Simulation summary

Q: What does SCAN+rVV10 give for gamma TiAl (uniaxial [001] strain of +0.5%)?
A: The N(E) within ~0.2 eV of E_F is 0.759 states/eV per atom, the mean Fermi speed is 4.171 10⁵ m/s, the strain energy per atom is 0.221 meV/atom and the uniaxial tensile stress (negative in compression) is 0.792 GPa.

Q: What does PBEsol give for WSn4C5 (space group No. 156)?
A: The N(E) within ~0.2 eV of E_F is 0.230 states/eV per atom.

Q: What does LDA give for Fe2Pt5Ni2Si (space group P4/mmm)?
A: The N(E) within ~0.2 eV of E_F is 1.135 states/eV per atom, the spin polarization near the Fermi level is -35.79 % and the largest local magnetic moment (spin contribution) is 2.686 μB.

Q: What does HSE06 give for HfGe (space group No. 194)?
A: The N(E) within ~0.2 eV of E_F is 0.272 states/eV per atom and the mean Fermi speed is 6.219 10⁵ m/s.

Task: estimate the mBEEF result for NbO2 (space group No. 141).
Answer: N(E) within ~0.2 eV of E_F 0.236 states/eV per atom and energy relative to the I41/a phase 81.70 meV/atom

Q: What does PBEsol give for CrNi6As (space group No. 123)?
A: The N(E) within ~0.2 eV of E_F is 1.054 states/eV per atom, the spin polarization near the Fermi level is 43.01 % and the largest local magnetic moment (spin contribution) is 1.894 μB.

Task: estimate the PBEsol result for Fe4Co4PtNi (space group Amm2) (remark: doubtful).
Answer: N(E) within ~0.2 eV of E_F 1.101 states/eV per atom and spin polarization near the Fermi level -38.39 %

Q: What does r2SCAN give for TaCrIr6 (space group No. 123)?
A: The N(E) within ~0.2 eV of E_F is 0.617 states/eV per atom, the spin polarization near the Fermi level is 36.27 % and the largest local magnetic moment (spin contribution) is 2.538 μB.

Task: estimate the TASK result for NaCl-type ScSe ((111)-plane biaxial strain: -4.5%).
Answer: N(E) within ~0.2 eV of E_F 0.522 states/eV per atom and mean Fermi speed 6.902 10⁵ m/s

Task: estimate the HSE03 result for AuInSb (space group No. 107).
Answer: N(E) within ~0.2 eV of E_F 0.394 states/eV per atom and mean Fermi speed 9.746 10⁵ m/s

Q: What does HSEsol give for IrRu (space group No. 164)?
A: The N(E) within ~0.2 eV of E_F is 0.752 states/eV per atom.

Q: What does BEEF-vdW give for MoCo2IrSi5 (space group No. 8)?
A: The N(E) within ~0.2 eV of E_F is 0.335 states/eV per atom.

Task: estimate the LDA result for NiRhPdGa (space group F-43m) (-2% biaxial strain in the (001) plane).
Answer: N(E) within ~0.2 eV of E_F 1.208 states/eV per atom, mean Fermi speed 1.661 10⁵ m/s, spin polarization near the Fermi level -47.76 %, largest local magnetic moment (spin contribution) 0.448 μB, strain energy per atom 2.654 meV/atom and average in-plane normal stress (+ tensile, − compressive) -1.258 GPa

Task: estimate the PBEsol result for SrNiCuAu (space group Pm) (+1% biaxial strain in the (100) plane, other dimensions held).
Answer: N(E) within ~0.2 eV of E_F 0.475 states/eV per atom, strain energy per atom 1.928 meV/atom and average in-plane normal stress (+ tensile, − compressive) 1.598 GPa

Q: What does LDA give for CaZn (space group No. 63) ([100], [010] shear strain component = +3.6%)?
A: The N(E) within ~0.2 eV of E_F is 0.827 states/eV per atom, the strain energy per atom is 1.787 meV/atom and the shearing stress (τ) is 0.650 GPa.

Q: What does r²SCAN+rVV10 give for VMoB2 (space group No. 38)?
A: The N(E) within ~0.2 eV of E_F is 0.439 states/eV per atom and the mean Fermi speed is 4.627 10⁵ m/s.

Task: estimate the MVS result for Ag2NiAu (space group P4/mmm) (at 3 GPa) (remark: doubtful: the average over energy may be far from the value at the Fermi level itself, and can even change the other way).
Answer: N(E) within ~0.2 eV of E_F 0.586 states/eV per atom

Q: What does PBEsol give for Ni3Co4Ag (space group No. 8)?
A: The N(E) within ~0.2 eV of E_F is 1.039 states/eV per atom, the spin polarization near the Fermi level is -69.79 % and the largest local magnetic moment (spin contribution) is 1.719 μB.

Q: What does r2SCAN give for CaZn3In (space group No. 107) ((100)-plane biaxial strain: -2%)?
A: The N(E) within ~0.2 eV of E_F is 0.392 states/eV per atom, the strain energy per atom is 4.596 meV/atom and the average in-plane normal stress (+ tensile, − compressive) is -1.674 GPa.

Q: What does BEEF-vdW give for ZrNb9 (space group P4/mmm)?
A: The N(E) within ~0.2 eV of E_F is 1.606 states/eV per atom.

Q: What does vdW-DF2 give for LaIrSbO6 (space group No. 149) ((0001) in-plane biaxial strain of -4.5%, no out-of-plane cell relaxation)?
A: The N(E) within ~0.2 eV of E_F is 0.567 states/eV per atom, the spin polarization near the Fermi level is -82.69 % and the largest local magnetic moment (spin contribution) is 0.584 μB.

Q: What does HSEsol give for Mn8Ge (space group I4/mmm) (-0.8% biaxial strain in the (001) plane)?
A: The N(E) within ~0.2 eV of E_F is 0.515 states/eV per atom, the strain energy per atom is 1.618 meV/atom and the average in-plane normal stress (+ tensile, − compressive) is -3.194 GPa.

Task: estimate the PBEsol result for ZrGe (space group No. 194).
Answer: N(E) within ~0.2 eV of E_F 0.412 states/eV per atom and mean Fermi speed 4.212 10⁵ m/s

Q: What does MS-B86bl give for FeCoPd6 (space group No. 123) ((001)-plane biaxial strain: -2.25%) (remark: doubtful: the run may have ended in a false, metastable or unconverged electronic or spin state)?
A: The N(E) within ~0.2 eV of E_F is 0.924 states/eV per atom, the spin polarization near the Fermi level is -52.57 % and the largest local magnetic moment (spin contribution) is 3.379 μB.

Task: estimate the WC result for Zr2Ti4GeAs2 (space group Amm2).
Answer: N(E) within ~0.2 eV of E_F 0.545 states/eV per atom

Q: What does r2SCAN give for WRuCu (space group No. 107) ((110)-plane biaxial strain: +1%)?
A: The N(E) within ~0.2 eV of E_F is 0.905 states/eV per atom, the mean Fermi speed is 2.176 10⁵ m/s, the strain energy per atom is 4.286 meV/atom and the average in-plane normal stress (+ tensile, − compressive) is 5.111 GPa.

Q: What does r2SCAN give for CoFe (space group Pnma) (on the lattice of CoRh)?
A: The N(E) within ~0.2 eV of E_F is 0.618 states/eV per atom, the spin polarization near the Fermi level is -57.32 % and the largest local magnetic moment (spin contribution) is 3.061 μB.
In experiments on unstrained Fe0.5Co0.5 (B2, Pm-3m), the ordered moment is 3 μB (for Fe, ordered alloy, approximate value, polarised neutron diffraction).

Task: estimate the HSE06 result for Ag3In5 (space group No. 47).
Answer: N(E) within ~0.2 eV of E_F 0.318 states/eV per atom

Task: estimate the HSEsol result for epsilon-Fe (uniaxial [1-100] strain of +3%).
Answer: N(E) within ~0.2 eV of E_F 0.807 states/eV per atom, mean Fermi speed 5.215 10⁵ m/s, strain energy per atom 15.76 meV/atom and uniaxial tensile stress (negative in compression) 17.01 GPa

Q: What does PBEsol give for VFeCoGa (space group F-43m) (-1.6% uniaxial strain along [001])?
A: The N(E) within ~0.2 eV of E_F is 0.812 states/eV per atom, the mean Fermi speed is 1.482 10⁵ m/s, the spin polarization near the Fermi level is 78.05 %, the largest local magnetic moment (spin contribution) is 0.539 μB, the spin-orbit-induced magnetic anisotropy energy (positive for an easy axis) is -0.008 meV/atom and the magnetocrystalline anisotropy energy density (positive for an easy axis) is -0.116 MJ/m³.

Q: What does mBEEF give for VZn (space group No. 129) (remark: doubtful)?
A: The N(E) within ~0.2 eV of E_F is 0.697 states/eV per atom and the mean Fermi speed is 3.009 10⁵ m/s.

Q: What does OFR2 give for Ni3Ag2CuSn2 (space group No. 6)?
A: The N(E) within ~0.2 eV of E_F is 0.529 states/eV per atom.